Simulation summary

Formula & System & Method & Mo-O bond length in the transition state (breaking bond) [Å] & abs(ν$_{imag}$) at the TS, rigid slab [cm⁻¹] & Q$_{ads}$^TS (Bader, net) [e] & Change in forward activation energy on including zero-point energy [eV] \\
\hline
surface reaction MoO$_2$Cl$_2$_ads → MoOCl$_2$_ads + O_ads on Mo(110) with 7.1 × 10¹⁴ cm⁻² of preadsorbed CO & slab cell with a surface area of 1.12 nm² & rev-vdW-DF2 & 2.60 & 58 & -1.73 & -0.01 \\